DFT results

## Ba2Mg3Si4 in P-1, Sr at the Ba position (Sr_Ba) (14-fold site), 1-in-8 replacement
PET-MAD-S 1.6 (machine-learned potential) results
substitution energy: 0.14 eV

## Al6AsP2Sb3 in P3m1, Se at the Sb position (Se_Sb) (site 1 of 3), 1-in-12 replacement
HSE06 results
remark: doubtful: it includes the strain energy of another functional's geometry
substitution energy: -0.33 eV